compound & system & method & Br displacement from the ideal lattice site [angstrom] \\
\hline
cubic gallium arsenide & As-site Br, in the q = +2 charge state & DFT (r2SCAN) & 0.00 \\